Computed values

r²SCAN gives Y2IrAuC (P4/mmm) a density of states N(E) averaged over approximately EF ± 0.2 eV of 0.286 states/eV per atom, a direction-averaged Drude plasma frequency of 4.320 eV, a ħω_p,ab of 4.184 eV, a Drude plasma energy ħω_p along the c axis of 4.580 eV, a direction-averaged resistivity scaling figure of merit (ρ0λ) of 18.53 10⁻¹⁶ Ω m² and a (ρλ)_ab of 20.41 10⁻¹⁶ Ω m². r2SCAN+rVV10 predicts that Zr2Au4ZnAl (P-3m1) has a density of states N(E) averaged over approximately EF ± 0.2 eV of 0.425 states/eV per atom. LDA predicts that SrAg5 (P6/mmm) (-3% biaxial strain in the (11-20) plane) has a density of states N(E) averaged over approximately EF ± 0.2 eV of 0.401 states/eV per atom. PBEsol gives titanium monosilicide (P63/mmc) a density of states N(E) averaged over approximately EF ± 0.2 eV of 0.577 states/eV per atom and an average Fermi velocity of 4.893 10⁵ m/s. LDA gives AgMnO2 (C2/m) (-2% biaxial strain in the (100) plane) (remark: not the ground state) a density of states N(E) averaged over approximately EF ± 0.2 eV of 0.229 states/eV per atom, an average Fermi velocity of 2.025 10⁵ m/s, a spin polarization P close to the Fermi level of -1.92 % and a maximum atom-resolved spin moment of 3.504 μB. r²SCAN gives BaMoSbO6 (P312) a density of states N(E) averaged over approximately EF ± 0.2 eV of 0.291 states/eV per atom. r²SCAN predicts that TaPd2 (Immm) (-1.5% uniaxial strain along [001]) has a density of states N(E) averaged over approximately EF ± 0.2 eV of 0.560 states/eV per atom, an average Fermi velocity of 5.450 10⁵ m/s, an E_strain of 2.705 meV per atom and a uniaxial stress (tension positive) of -3.872 GPa. LDA predicts that SrBaAl2 (Amm2) has a density of states N(E) averaged over approximately EF ± 0.2 eV of 1.157 states/eV per atom and an average Fermi velocity of 2.408 10⁵ m/s.